[r²SCAN] BiZrO4 (P-1): relative mass loss Δm/m0 for the first O2 release step = 1.3 %